Calculations on sodium incorporated on the zinc sublattice (Na_Zn) in ordered Mg₀.₂₅Zn₀.₇₅Se in P-43m, no. 215 (atomically ordered alloy) with DD-RSH-CAM yield a distance from the Na atom to its nearest neighbour, Se (charge +1) of 2.57 Å, a displacement of the Na atom from the lattice site (charge +1) of 0.76 Å, a distance from the Na atom to its nearest neighbour, Se (charge 0) of 2.66 Å, a displacement of the Na atom from the lattice site (charge 0) of 0.15 Å, a distance from the Na atom to its nearest neighbour, Se (charge -1) of 2.66 Å and a displacement of the Na atom from the lattice site (charge -1) of 0.02 Å.